Computed values

We ran ωB97M-V//r2SCAN+rVV10 on the reaction O-H* + hexyne → O-(hexyne·H)* (hexyne = 3-hexyne) on methylated a-SiO$_{2}$ (SiOCH model) with 2.8 Si-CH$_{3}$ and 1.4 OH per nm² (1.45 nm² surface unit cell) (remark: r2SCAN+rVV10 missed its lab check on barriers; one patch of a glass that a learned potential made; the slab may have a lower form) and found that its E$_{TS}$ − E$_{IS}$, with the adsorbed state as initial state (IS) is 2.19 eV and its transition-state level, with the zero of energy at the separated reactants is 1.40 eV.

We ran ωB97M-V//r2SCAN+rVV10 with a CCSD(T) cluster correction on the reaction SiH4(g) + Cl* → H* + SiH3Cl(g) (exchange with a surface group; the two bonds swap partners) at a surface Si atom on Si(110) surface covered with adsorbed chlorine (surface cell area 1.25 nm²) (remark: not checked against measurements; includes the strain of a crowded layer) and found that its surface reaction barrier from the adsorbed reactant, E$_{act}$ is 2.44 eV, its ΔE‡ measured from the infinitely separated reactants is 2.25 eV, its reverse barrier height with respect to the products in their adsorbed state is 2.98 eV and its maximum uphill energy along the full pathway through desorption, from any state to any later one is 2.44 eV.